Computed values

Cs3RbSr4Sb4 (space group I4mm)
functional: PBEsol
harmonic mean of the directional hole effective masses: 0.833 m_0
G_Hill: 7.17 GPa
isotropic Young's modulus in the Voigt–Reuss–Hill (VRH) scheme: 18.75 GPa
max. Γ phonon freq. (computed cell): 148.2 1/cm
alloy formation enthalpy from the P4/nmm parent compounds RbSrSb and CsSrSb: 0.784 meV/atom
ν (Hill average): 0.307